Q: What does r2SCAN give for a slab model of the (10-10) surface of AlCu (about 7 Å thick ({211} on the underlying cubic axes), with Ag for the outermost Cu)?
A: The density of states within about 0.2 eV of the Fermi energy is 0.284 states/eV per atom.

Task: estimate the PBEsol result for CoRuSi2 (100) (space group P2_1) (4.6 Å film).
Answer: density of states within about 0.2 eV of the Fermi energy 0.936 states/eV per atom

Q: What does PBEsol give for N3Ta2W (10-10) (space group P-62m) (4.5 Å film)?
A: The density of states within about 0.2 eV of the Fermi energy is 0.650 states/eV per atom.

Q: What does PBEsol give for B33 NiZr (space group Cmcm)?
A: The density of states within about 0.2 eV of the Fermi energy is 0.704 states/eV per atom and the ⟨vF⟩ is 3.103 10⁵ m/s.

Task: estimate the WC result for Fe5Ni2 (100) (space group C2/m) (12.2 Å film).
Answer: density of states within about 0.2 eV of the Fermi energy 1.130 states/eV per atom, spin polarization P close to the Fermi level -29.06 % and largest single-site spin moment (m_max) 2.588 μ_B

Q: What does rev-vdW-DF2 give for CNb2P (11-20) (space group P6_3/mmc) (4.9 Å film)?
A: The density of states within about 0.2 eV of the Fermi energy is 0.529 states/eV per atom.

Q: What does PBE+D3 give for CsCl-type AgLi?
A: The density of states within about 0.2 eV of the Fermi energy is 0.286 states/eV per atom.

Q: What does PBEsol give for the (100) surface of FeB-type HfSi (space group Pnma) (10.3 Å film)?
A: The density of states within about 0.2 eV of the Fermi energy is 0.491 states/eV per atom.